Calculated properties

Q: What does optB88-vdW//rev-vdW-DF2 give for Sc(cyclo[CCHCHCHCH])CpCl adsorbed on Sc/Si-terminated ScSi(010) (axes c < a < b) (remark: the same calculation in rev-vdW-DF2 missed its lab check)?
A: The formation energy (reference phases: Sc(s), CH4(g), HCl(g), H2(g)) is 4.72 eV.

Task: estimate the HSE06 result for a Li-on-Zr substitution in polar orthorhombic zirconium dioxide (remark: a further charge may be stable).
Answer: highest stable defect charge state 2 e

Q: What does HISS give for a B-vacancy complex (v_Ge–B_Ge) in diamond-cubic germanium (net spin 1 μB at charge 0 and 0 μB at charge -1) (remark: the spin is unsure; the pair isn't bound at some charges; this method missed its lab check)?
A: The acceptor level (0/1−) above Ev is 0.38 eV and the acceptor level (0/1−) below Ec is 0.68 eV.

Task: estimate the PBEsol on HSE06 geometries result for an O vacancy (charge 0; at the interface; nearest its centre are Hf at 2.1 Å, Al at 2.2 Å and Zr at 2.2 Å) in a stack of orthorhombic Hf0.5Zr0.5O2(100) on amorphous Al2O3 (remark: atoms' shifts narrowly missed their lab check; one small model of the interface; the alloy is an ordered stand-in).
Answer: defect-induced Hf 4f core-level binding-energy shift without final-state effects, for an individual atom 2.1 Å from the defect centre -0.23 eV, defect-induced Al 2p core-level binding-energy shift without final-state effects, for an individual atom 2.2 Å from the defect centre -0.01 eV, defect-induced Zr 3d core-level binding-energy shift without final-state effects, for an individual atom 2.2 Å from the defect centre -0.34 eV, defect-induced Al 2p core-level binding-energy shift without final-state effects, for an individual atom 2.3 Å from the defect centre 0.10 eV, defect-induced O 1s core-level binding-energy shift without final-state effects, for an individual atom 2.4 Å from the defect centre 0.19 eV and defect-induced O 1s core-level binding-energy shift without final-state effects, for an individual atom 2.5 Å from the defect centre 0.15 eV

Task: estimate the ωB97M-V/SMD//B3LYP-D4 result for the aqueous oxidation of the Si-Sb bond of Si(OH)3-SbH2 (a cluster model of antimony-doped silicon) by peracetic acid (3 further explicit waters, etchant at 1 mol/L, a third alternative to the lowest path found, multistep oxidation) (remark: this method missed its lab check; rough, as a constrained structure stands in for a saddle).
Answer: Gibbs free energy of activation ΔG‡ at 25 °C for the greatest climb from the reactants or any previously reached minimum 92.8 kJ mol⁻¹

Q: What does r2SCAN on HSE06 geometries give for the Zn-Hf pair (Zn_Ga–Hf_Ga) in beta-gallium(III) oxide in C2/m (charge +1, spin 1/2, on the Ga site with 4 O at a mean 1.84 Å and the Ga site with 6 O at a mean 2.00 Å, about C1 symmetry, nucleus: Hf with 6 O at 1.97 to 2.18 Å, part of the defect, 4.7 Å from the atom with the most spin) (remark: the isotropic part lacks core polarization)?
A: The ¹⁷⁷Hf isotropic hyperfine parameter a_iso is -0.12 MHz and the ¹⁷⁷Hf anisotropic hyperfine parameter b (A∥ = a + 2b) is 0.10 MHz.

Q: What does transition-state theory with Eckart tunneling on ωB97M-V//ωB97X-D3(BJ) give for the homogeneous gas-phase protolytic reaction between Ta(OH)2Cl3 and H2O producing Ta(OH)3Cl2 and HCl (remark: this method missed its lab check on rates)?
A: The common logarithm of the high-pressure limiting rate coefficient in cm³ molecule⁻¹ s⁻¹ at 100 °C is -14.2, the common logarithm of the high-pressure limiting rate coefficient in cm³ molecule⁻¹ s⁻¹ at 200 °C is -14.0, the common logarithm of the high-pressure limiting rate coefficient in cm³ molecule⁻¹ s⁻¹ at 300 °C is -13.9 and the common logarithm of the high-pressure limiting rate coefficient in cm³ molecule⁻¹ s⁻¹ at 400 °C is -13.8.

Task: estimate the r²SCAN result for a free-standing 0.7 nm thick (110) film of Nb in Im-3m (3 atomic layers, with 6.4 F atoms/nm² adsorbed in an ordered layer on the top face).
Answer: F height above the topmost atom of the film 1.39 Å and minimum distance between adsorbed F and its nearest Nb neighbor 2.22 Å

Task: estimate the harmonic transition-state theory on rev-vdW-DF2 result for the reaction Rh(C2H4)2(acac)* → Rh(C2H4)(acac)* + C2H4* on Rh(211) precovered with 11.2 H per nm² (1.78 nm² cell, acac: acetylacetonate) (remark: this method missed its lab check on clean surfaces' barriers; DFT didn't follow the whole path; may be too fast, as any rise to the separated fragments isn't counted).
Answer: decadic logarithm of the forward rate coefficient in s⁻¹ at 200 °C 11.3, decadic logarithm of the forward rate coefficient in s⁻¹ at 300 °C 11.6, decadic logarithm of the forward rate coefficient in s⁻¹ at 400 °C 11.8 and log₁₀ of the reaction probability per gas-surface collision at 300 °C, without blocking by the layer 0.0

Task: estimate the r2SCAN with semicore states result for an In atom (bonded to 6 O at 2.12 to 2.27 Å) in amorphous In-Zn-O with In:Zn = 5:1 (defect-free, quenched sample 3) (remark: such values missed their lab check, which had only other elements; a learned potential made the glass).
Answer: ¹¹⁵In C_Q 210 MHz

Q: What does LDA give for a bilayer of HfSSe (S-Hf-Se from the bottom) on GaSe sliding from AbbA BaC to AbbA CbA stacking (sites lettered from the bottom, anions in capitals, strained to a common lattice) (remark: not checked against measurements)?
A: The peak interlayer shear stress (out of AbbA CbA stacking) is 412 MPa.

Q: What does optB86b-vdW on r2SCAN geometries give for In diffusion by exchange with a vacancy in hexagonal pentatitanium trisilicide in P63/mcm (on Ti's site, paired with a vacancy of Ti) (remark: not checked against measurements; an upper bound; activation energies built on it missed their lab check)?
A: The energy barrier for migration parallel to [001] is 2.63 eV, the Em (3D), upper bound is 3.63 eV and the highest transition-state energy among the impurity hops, referenced to the ground-state impurity–vacancy complex is 0.96 eV.